DFT results

Calculations on the (010) YMoN₃ surface [P2₁/m, No. 11] (7.3 Å film) with HSE yield an IP of 4.86 eV. Calculations on the (11-20) K₂AgAuTe₂ surface [P-6m2, No. 187] (4.7 Å film) with WC yield an IP of 3.77 eV. Calculations on the (110) surface of Ni2Ge3O8 [C2/m] (4.9 Å film) with HSE yield an IP of 7.64 eV. Calculations on the (100) Ca₃HfZr₂N₆ surface [C2/m, No. 12] (21.1 Å film) with vdW-DF3-opt2 yield an IP of 3.61 eV. Calculations on a (010) slab of SrSn₂Se₃ (about 11 Å thick (on the ordered crystal's own axes), with S for the outermost Se) with optB88-vdW yield an IP of 4.40 eV. Calculations on the (010) Mg₂AgInSe₄ surface [Cm, No. 8] (6.4 Å film) with r2SCAN+rVV10 yield an IP of 5.38 eV. Calculations on the (001) surface of PbAl2TiO6 [C2/c] (11.1 Å film) with HSE yield an IP of 6.94 eV. With rev-vdW-DF2, we obtain for a 2D form of PdP₂S₆ [C2, No. 5] (2 layers) an IP of 6.28 eV. With r2SCAN+D3(BJ), we obtain for a 2D form of ZrSeHI [R3m, No. 160] (2 layers) (remark: doubtful) an IP of 3.13 eV. With r2SCAN+D4, we obtain for the (001) anticotunnite Mg₂Si surface (4.0 Å film) an IP of 3.01 eV. Calculations on the (10-10) Al₃As₂Sb surface [P6₃mc, No. 186] (3.6 Å film) with r²SCAN yield an IP of 5.29 eV. With rVV10, we obtain for a 2D form of SbSeCl [P2₁/m, No. 11] (2 layers) an IP of 6.09 eV. With HSE, we obtain for the (110) surface of InGaBi2 [I-42d] (4.6 Å film) an IP of 4.70 eV. Calculations on the (100) KHSe₃ surface [P-1, No. 2] (18.9 Å film) with GGA-PBEsol yield an IP of 4.74 eV. Calculations on the (11-20) LaAlWO₆ surface [P312, No. 149] (7.6 Å film) with r2SCAN+D3(BJ) yield an IP of 6.91 eV. With HSE, we obtain for the (010) SnS surface [P2₁2₁2₁, No. 19] (8.9 Å film) an IP of 5.13 eV. In the lab, SnS (Pnma) shows an ionisation energy of 4.71 eV (single crystal, 300 K, XPS). Calculations on a 2D form of In₂SeS [P6₃mc, No. 186] (1 layer) with MS-B86bl (remark: doubtful) yield an IP of 6.21 eV. Calculations on the (001) wolframite-type GaNbO₄ surface (4.9 Å film) with r²SCAN yield an IP of 7.32 eV. With HSE, we obtain for the (010) surface of Y2SSe2 [Immm] (5.6 Å film) an IP of 6.26 eV. With r²SCAN, we obtain for the (110) Cs₂ThH₂S₄ surface [P-1, No. 2] (9.8 Å film) an IP of 4.80 eV. With GGA-PBEsol, we obtain for the (010) BeCdSe₂ surface [Pna2₁, No. 33] (11.9 Å film) an IP of 5.91 eV. Calculations on the (11-20) CdZn₂S₃ surface [R3m, No. 160] (3.9 Å film) with GGA-PBEsol yield an IP of 6.16 eV. Calculations on the (100) VSiSb surface [P4/nmm, No. 129] (3.5 Å film) with r²SCAN yield an IP of 4.55 eV. With MS1, we obtain for the (010) Sc₂Te₃ surface [P2₁/m, No. 11] (8.1 Å film) an IP of 5.61 eV. With GGA-PBEsol, we obtain for the (11-20) SnGeSiO₆ surface [P312, No. 149] (7.2 Å film) (remark: doubtful: this method may have relaxed the cell to another structure than the given one) an IP of 7.80 eV. With GGA-PBEsol, we obtain for the (010) Cd₂Zn₃S₄Se surface [Imm2, No. 44] (7.9 Å film) an IP of 5.59 eV. Calculations on the (010) K₂Ag₂GeSe₄ surface [Fddd, No. 70] (6.8 Å film) with r²SCAN yield an IP of 5.09 eV. Calculations on a 2D form of HfSn₂S₂Se₄ [C2/m, No. 12] (1 layer) with rVV10 yield an IP of 6.01 eV. With HSE, we obtain for the (100) surface of LaAuO3 [P21/m] (3.8 Å film) an IP of 5.06 eV. Calculations on a neutral vacant Sn site in a sheet of Sn₃S₄Se₂ (36-atom cell) with LDA (remark: doubtful) yield an IP of 5.97 eV. Calculations on the (100) Cs₂TlSb surface [Imm2, No. 44] (6.9 Å film) with r2SCAN+D3(BJ)-ATM+SOC yield an IP of 2.28 eV. With optB88-vdW, we obtain for the (101) BaGaSbF surface [P4/nmm, No. 129] (8.3 Å film) an IP of 4.05 eV.